Br5InTl4 (100) (space group I4/m, tetragonal), 10.3 Å film | DFT (LDA) | ionisation energy: 5.58 eV
In2Ga4As3Sb3 (space group P31m), (10-10) surface, 19.1 Å film | DFT (r2SCAN) | ionisation energy: 4.72 eV
CsIBr2 (space group R-3m), (10-10) surface, 11.1 Å film | DFT (r2SCAN) | ionisation energy: 6.11 eV
Cs2F6KNi (110) (space group Fm-3m, cubic), 9.4 Å film | hybrid DFT (HSE06) | ionisation energy: 7.07 eV
Ge8S3SeTe4, freestanding sheet | HSE12 (remark: doubtful) | ionisation energy: 4.43 eV
OS2Sb2 (100) (space group Cmc21, orthorhombic), 7.7 Å film | DFT (r2SCAN) (remark: doubtful: the cells may differ in a second way, such as a distortion that only some of them made, so their differences needn't come from the stated change) | ionisation energy: 5.42 eV
Ga3InN4 (100) (space group I-42m, tetragonal), 11.6 Å film | DFT (r2SCAN) | ionisation energy: 4.53 eV
S3SbSc (space group P21/m, monoclinic), freestanding sheet, 1 layer | EV93 | ionisation energy: 5.34 eV
Al2InP2Sb (100) (space group I-4m2, tetragonal), 8.2 Å film | DFT (LDA) | ionisation energy: 5.01 eV
AlGeTe3, freestanding sheet | r²SCAN+D3(BJ) | ionisation energy: 5.57 eV
LiS2Sn (10-10) (space group R-3m, rhombohedral), 8.7 Å film | r²SCAN+SOC | ionisation energy: 5.15 eV
H4PdRb2 (100) (space group P42/mnm, tetragonal), 8.7 Å film | AM05 | ionisation energy: 4.12 eV